First-principles data

Compound	Space group	Method	Calculated band gap [eV]
SnAg$_{2}$Te$_{2}$S	Cmc2$_{1}$	DFT-HSE06	0.6
CrZn$_{4}$ON$_{4}$	I$\bar{4}$	r2SCAN+rVV10	1.4